The (110) surface of Mo2RhNi (Pmmm) (11.0 Å film) was studied in r2SCAN, where its WF equals 4.95 eV.
An ultrathin sheet of Hf3VTe8 (No. 166) (1-layer) was studied in GAM (remark: doubtful), where its WF equals 4.76 eV.
A (010) slab of CrPt5 (≈12 Å thick, Pt → Au substitution at the outermost Pt sites) was studied in r2SCAN, where its WF equals 4.93 eV.
The (0 0 1) face of WHg2TlF6 (No. 71) (9.7 Å slab) was studied in r2SCAN, where its WF equals 3.96 eV.
Within PBEsol, the (1 0 0) face of B11 TiAu (No. 129) (6.6 Å slab) is found to have a WF of 3.88 eV.
The (11-20) face of Y3Se2 (No. 166) (3.9 Å slab) was studied in PBEsol, where its WF equals 3.13 eV.
The (001) surface of Ca8Y (I4/mmm) (8.2 Å film) was studied in LDA, where its WF equals 2.55 eV.
The (1 1 0) face of CaRhN (No. 123) (12.6 Å slab) was studied in HSE06 (remark: doubtful), where its WF equals 3.47 eV.